DFT results

At the r²SCAN level, AgCoO2 (silver cobalt oxide) (space group R-3m, rhombohedral) (under uniaxial strain of +0.75% in the [0001] direction) shows a lowest Γ-point phonon frequency excluding acoustic modes (imaginary reported as negative) of 87.33 cm⁻¹.
At the PET-OMAD-S (machine-learned potential) level, Cd2PbSnS4 (space group Cmmm, orthorhombic) shows a lowest Γ-point phonon frequency excluding acoustic modes (imaginary reported as negative) of 29.54 cm⁻¹.